DFT results

With r2SCAN+rVV10, we obtain for the reaction HfCpCl3 → C5H4Cl3Hf* + H* (by C-H scission; HfCpCl3 = trichloro(cyclopentadienyl)hafnium) at a full inhibitor layer of acetic acid (bound by AcOH → C2H3O2* + ½ H2; 7.6 per nm²), less one molecule per cell, on clean ruthenium (0001) surface (lateral cell area: 1.57 nm²) a reacting C–H bond distance at the saddle point of 1.65 angstrom, a reacting H–Ru bond distance at the saddle point of 1.63 angstrom and a reacting C–Ru bond distance at the saddle point of 2.46 angstrom.